Task: estimate the HSE06 hybrid DFT result for the tin lead titanium oxide SnPbTi2O6 [I4mm, no. 107] (remark: doubtful).
Answer: CBM effective mass 1.05 m_e

Q: What does HSE06 hybrid DFT give for the calcium beryllium germanide CaBeGe [F-43m, no. 216]?
A: The CBM effective mass is 0.36 m_e.

Q: What does DFT-LDA give for Li2CuPS4 [I-4] (remark: doubtful)?
A: The CBM effective mass is 0.77 m_e.

Task: estimate the HSE06 hybrid DFT result for the scandium gallium nitride ScGa4N5 [I-4m2, no. 119].
Answer: CBM effective mass 0.23 m_e

Task: estimate the GLLB-SC result for the strontium lead telluride Sr4PbTe5 [I4/m, no. 87] (remark: doubtful).
Answer: CBM effective mass 0.24 m_e

Q: What does HLE16 give for Al1 P1 S2 Se1 [C2/m, no. 12]?
A: The CBM effective mass is 0.44 m_e.

Task: estimate the r2SCAN meta-GGA result for TaPtIn intermetallic [F-43m, no. 216].
Answer: CBM effective mass 0.23 m_e

Task: estimate the revTPSS result for Ge1 I1 O2 Sb1 [I4mm, no. 107] (remark: doubtful).
Answer: CBM effective mass 0.28 m_e

Task: estimate the vdW-DF-cx result for As1 La1 O6 Pt1 [P312, no. 149].
Answer: CBM effective mass 1.16 m_e

Q: What does r2SCAN meta-GGA give for B1 In2 P3 [I-4m2, no. 119] (remark: doubtful)?
A: The CBM effective mass is 0.26 m_e.

Q: What does r2SCAN meta-GGA give for the magnesium mercury oxide Mg3HgO4 [Imm2, no. 44]?
A: The CBM effective mass is 0.28 m_e.

Q: What does DFT (PBEsol) give for Pb2 S3 Se1 [Pm, no. 6]?
A: The CBM effective mass is 0.53 m_e.

Task: estimate the MS0 result for Ti2SnO6 [Ima2].
Answer: CBM effective mass 1.27 m_e

Q: What does TM give for Ac1 Rb2 S3 Te1 Y1 [Pm, no. 6] (remark: doubtful)?
A: The CBM effective mass is 0.54 m_e.

Task: estimate the r2SCAN meta-GGA result for LiSr2AsO [P4/mmm].
Answer: CBM effective mass 0.21 m_e

Q: What does WC give for Br1 I3 O2 Sr4 [Cm, no. 8]?
A: The CBM effective mass is 0.30 m_e.